Calculations on the 121Sb Mössbauer spectrum of hexagonal Ti₆Sb₂S in P-62m, no. 189 with r2SCAN meta-GGA yield a Sb isomer shift δ (vs. InSb) of 2.14 mm/s, an eQV_zz(Sb) of -1.85 mm/s, an EFG V_zz (Sb) of 4.22 ×10²¹ V/m² and an antimony electric field gradient (EFG) asymmetry parameter of 0.00.